- orthorhombic Mg3SeS2 in Immm: a search for surface states (r2SCAN+rVV10) (remark: may differ on a face or cut of like energy) calculated combined extension of occupied and unoccupied surface states into the gap 0.20 eV, calculated extent of occupied surface states into the band gap 0.00 eV, calculated energy depth to which empty surface states extend into the bandgap 0.20 eV